Calculated properties

- beta-Si3N4 in P63/m, Hf on Si's site next to O on N's site, charge 0, spin 1/2, on the N site with 3 Si at a mean 1.73 Å, about Cs symmetry, nucleus: Si with 1 O at 1.70 Å and 3 N at 1.70 to 1.75 Å, 2.96 Å from the atom with the most spin: r2SCAN on HSE06 geometries (remark: this charge is never the stable one) site spin magnetisation (Voronoi-cell integration) 0.015 electrons
- wurtzite GaN in #186, S–H complex (S$_\text{N}$–H$_\text{i}$), net spin 0 μB at charge +2 and 1 μB at charge +1: HSE (remark: one charge is never the lowest (negative U); the pair isn't bound at some charges) mass-weighted atomic displacement between the relaxed +2 and +1 charge states 2.58 amu^½ Å, largest atom displacement on changing charge state, +2/+1 0.37 Å
- TiSi in #62, dissolved Sb, rich limits set by the pure elements or spontaneous vacancies, ignoring other compounds: PBEsol on r2SCAN geometries (remark: not checked against measurements) equilibrium activation energy for diffusion by the interstitial mechanism, relative to its most stable site (Ti-rich limit) 7.46 eV, equilibrium activation energy for diffusion by the interstitial mechanism, relative to its most stable site (Si-rich limit) 5.75 eV
- Ge in #227, interstitial Ge at the Lomer edge dislocation, Burgers vector 1/2⟨110⟩, line along ⟨110⟩, glide plane (001), core structure: 5/7 ring, one defect per 16.1 Å of line: r²SCAN (remark: this method missed its lab check in Si; the clean dislocation would itself be charged; the crystal between the cell's cores is strongly sheared) binding energy to the dislocation, positive if they attract, Fermi level 12% of the way up the gap, charge 0 at the core and +2 in the bulk 1.98 eV
- amorphous In-Ga oxide (In:Ga = 2:1), O atom (bonded to 2 In and 2 Ga; 3.63 Å from the defect) at an O vacancy (charge +2; the missing O was bonded to 3 In; nearest metals In at 1.8 Å, In at 2.1 Å, In at 2.5 Å, In at 3.3 Å and Ga at 3.3 Å): r²SCAN (remark: such values missed their lab check; a learned potential made the glass; includes a lasting rearrangement of the glass) electric quadrupole coupling constant C_Q of the O-17 nucleus -3.45 MHz, η$_Q$ 0.37
- product complex of the gas-phase protolysis Ir(EtCp)(CO)2 + CH3OH → Ir(CH3O)(CO)2 + EtCpH, singlet; EtCpH: 1-ethylcyclopentadiene: PBE0-D3(BJ)//ωB97X-D3(BJ) (remark: not checked against measurements) relative enthalpy ΔH at 298 K (isolated reactants taken as zero) 52.0 kJ mol⁻¹
- HfO$_2$ (polar orthorhombic Pca2₁) doped with Er on 6.25% of the cation sublattice and charge-balanced by vacancies on 1.56% of O sites, clamped to the polar phase's (111) plane at -2% biaxial strain, in its own lowest orientation, one quasi-random Hf30Er2O63 cell: r2SCAN+rVV10 V per cation 32.73 Å³, σ$_{in}$-plane, mean (+ tensile, − compressive) -8.2 GPa
- perovskite BaZrO3 with 1 Bi for Ba and 1 K for Ba in 8 formula units, lowest arrangement found, stress-free, space group Pm: GGA-PBEsol (remark: not checked against measurements) calculated bandgap energy 3.3 eV
- the reaction CO* → C* + O* on Si-terminated NiSi2(111) precovered with 7.8 CO per nm², 1.15 nm² cell: harmonic transition-state theory on optB88-vdW//rev-vdW-DF2 (remark: the same calculation in rev-vdW-DF2 missed its lab check on clean surfaces' barriers; the surface itself rearranges; an adsorbed state may be short-lived; the layer has a lower arrangement that the search missed; the layer is metastable) log10 of the forward rate constant in s⁻¹ at 200 °C -1.7, log10 of the forward rate constant in s⁻¹ at 300 °C 1.0, log10 of the forward rate constant in s⁻¹ at 400 °C 2.9
- host oxygen atom close to the Si$_4$O$_5$N$_2$/Si(001) interface, 0.2 Å into the Si from interface 1, total charge +1, reaction: H in a bond of the channel → H on the interface's O: HISS + transition-state theory with a kT/h prefactor (remark: one path at one site in one model; an end point may not be fully relaxed; more than one step, with one saddle converged; the reactants have a lower arrangement; not checked against measurements) log₁₀ of the forward reaction rate (s⁻¹) including zero-point energy at 125 °C 1.3, log₁₀ of the forward reaction rate (s⁻¹) including zero-point energy at 400 °C 6.3
- (Ca, Mo) co-doped monoclinic ZrO$_2$ (P21/c) with 6.25% Ca and 6.25% Mo on the cation sites, stress-free, one quasi-random Zr28Ca2Mo2O64 cell: HSE (remark: not checked against measurements) calculated bandgap energy (counting any defect levels) 3.4 eV
- Ge-O bond breaking by HF$_2$⁻(aq) in GeO$_2$ modeled as a Ge(OGeH$_3$)$_2$(OH)-OGeH$_3$ cluster, 3 further explicit waters, etchant at 1 mol/L, associative path: LC-ωPBE-D3(BJ)/SMD//B3LYP-D4 (remark: this method missed its lab check; the change with temperature is unreliable) log10 of the pseudo-first-order Eyring rate constant per bond in s⁻¹ at 80 °C and 1 mol/L etchant 4.6
- amorphous gallium zinc oxide with an atomic Ga:Zn ratio of 1:1, H atom (neighbours Ga at 1.61 Å (which has 4 O), Ga at 2.03 Å (3 O); nearest O at 2.47 and 2.53 Å; H at 2.19 Å) at an O vacancy holding two H (charge 0; as two H on metals; the missing O was bonded to 2 Ga and 1 Zn; nearest metals Ga at 1.8 Å, Ga at 1.9 Å, Zn at 2.4 Å, Zn at 2.6 Å and Ga at 3.4 Å): HSE06 on r2SCAN geometries (remark: such values missed their lab check, which had only other elements; a learned potential made the glass; includes a lasting rearrangement of the glass) quadrupolar coupling C_Q(²H) 0.082 MHz, η$_Q$ 0.14
- elementary step SiH$_3$CH$_3$* → SiH$_2$CH$_3$* + H* on NiSi(111) (Ni/Si termination, Cl precoverage 6.9 nm⁻²), 1.16 nm² cell: harmonic transition-state theory on r2SCAN+rVV10//rev-vdW-DF2 (remark: the same calculation in rev-vdW-DF2 missed its lab check on clean surfaces' barriers; the layer rearranges into a higher form than its reference, and a lower one may exist; the saddle has no imaginary mode on a rigid slab; the surface itself rearranges) log10 of the backward rate constant in site⁻¹ s⁻¹ at 300 °C and unit coverages 9.2
- the gas-phase ion-pair formation e⁻ + SiMe3(tBu) → SiMe2(tBu)⁺ + CH3⁻ + e⁻: CCSD(T)//ωB97X-D3(BJ) (remark: not checked against measurements) thermochemical threshold at 0 K 9.99 eV
- Cl diffusion into the Si-terminated hexagonal MoSi$_2$(10$\bar{1}$1) surface, 1.4 Cl atoms/nm², from its most stable site on the surface to that up to 2.15 Å deep: BEEF-vdW + harmonic transition-state theory on rescaled rev-vdW-DF2 geometries and vibrations (remark: not checked against measurements; a lower route may have been missed; the saddle leads to a state with a displaced host atom) common logarithm of the first-order rate constant (s⁻¹) at 200 °C -74.0, common logarithm of the first-order rate constant (s⁻¹) at 300 °C -59.0, common logarithm of the first-order rate constant (s⁻¹) at 400 °C -48.4